r2SCAN ΔSCF gives an O atom (bonded to 1 Al at 1.84 Å and 2 Hf at 2.04 to 2.22 Å; bonded to the added Al; 2.0 Å into the monoclinic HfO2(010) from the electrode's outer plane) at Al on Ti's site (in the electrode's outer plane) in a stack of monoclinic HfO2(010) between TiN(001) electrodes with 3.7 more O per nm² (remark: atoms' shifts narrowly missed their lab check; one small model of the interface; the oxide's binding energies are probably too high) a core-level O 1s binding energy (from the Fermi level, calibrated to one measured line) of 530.68 eV.
HSE06 ΔSCF on r2SCAN+rVV10 geometries predicts that an O atom (in a molecule with no bond to the surface; bonded to C; accepting 2 H bonds from O) of intact adsorbed acetylacetone (enol) on SiO2 (amorphous, 4.1 surface OH per nm²) (coverage 0.69 per nm²) (remark: its lab check passed, but had no case like this; one small patch, and a learned potential made the glass; the surface is metastable, as it has a lower form) has a core-level O 1s binding energy (from the vacuum level of the adsorbate-free surface, calibrated to one measured line) of 537.58 eV and a core-level O 1s binding-energy shift (relative to the substrate's own line) of -0.59 eV.
r2SCAN ΔSCF on r2SCAN+rVV10 geometries gives an O atom (bonded to C and Si, and to Ir of the surface) of intact adsorbed SiMe3(OMe) on Ir(111)-(2×2)-O (θ = 1/4, fcc sites) (coverage 0.98 per nm²) (remark: its lab check passed, but had no case like this; a bond of the surface opens) a core-level O 1s binding energy (from the Fermi level, calibrated to one measured line) of 531.73 eV.
RPBE ΔSCF on r2SCAN+rVV10 geometries gives an O atom (bonded to 2 O) of intact adsorbed O3 on clean Si-Co-Si trilayer-terminated CoSi2(111) (coverage 0.91 per nm²) (remark: its lab check passed, but had no case like this; at best metastable, as a reacted form is lower) a core-level O 1s binding energy (from the Fermi level, calibrated to one measured line) of 531.96 eV.